crystal, symmetry, functional, result
PbTiMoO6, No. 143, r²SCAN, mean atomic volume 14 Å3/atom
BaMo3Te3, No. 176, r2SCAN+rVV10, ΔEf -0.7 eV per atom